Computed values

We ran PBEsol ΔSCF on r²SCAN+rVV10 geometries on a surface Ta atom (bonded to 5 N, and to F of the adsorbate; 0.6 Å below the adsorbate-free surface's top heavy atom; one of 3 alike) beside intact adsorbed WF6 on TaN(100) (cubic, clean, distorted) (coverage 0.65 per nm²) (remark: its lab check passed, but had no case like this; the thin slab distorts; the surface is metastable, as it has a lower form; a lower magnetic state wasn't used; the slab is probably too thin, so it may be 0.4 eV off; its calibration, in a metal, may not carry over; a bond of the surface opens) and found that its core-level Ta 4f7/2 binding energy (from the Fermi level, calibrated to one measured line) is 23.93 eV.

When a Ta atom (in Cl3Ta; bonded to 3 Cl, and to 4 Ta of the surface) of reacted TaCl5 (split into Cl3Ta (on Ta) and 2 × Cl (on Ta)) on clean Ta(110) surface (coverage 0.81 per nm²) is calculated with RPBE ΔSCF on r²SCAN+rVV10 geometries (remark: its lab check passed, but had no case like this; other products may be lower; less sure for a transition metal in a compound), the core-level Ta 4f7/2 binding energy (from the Fermi level, calibrated to one measured line) is 22.81 eV and the core-level Ta 4f7/2 binding-energy shift (relative to the substrate's own line) is 1.24 eV.